We ran r2SCAN on PdSnTe [Pca21] and found that its states at the Fermi level is 0.17 per eV per atom. We ran r2SCAN on Sc4CoPt [#15] and found that its states at the Fermi level is 0.80 per eV per atom. We ran r2SCAN on Hf2CrAl3 [#194] and found that its states at the Fermi level is 0.44 per eV per atom. We ran r²SCAN+rVV10 on Ba2RhSb [Amm2] and found that its states at the Fermi level is 0.26 per eV per atom. When Ta4Nb3Ni6 [R-3m] is calculated with r2SCAN, the states at the Fermi level is 1.03 per eV per atom. We ran r2SCAN on Sc7Rh2Se2 [Imm2] and found that its states at the Fermi level is 0.66 per eV per atom. We ran r2SCAN on Ba2Pd6GaAl [R-3m] and found that its states at the Fermi level is 0.090 per eV per atom. We ran r²SCAN+rVV10 on CrVSe4 [#10] and found that its states at the Fermi level is 0.49 per eV per atom.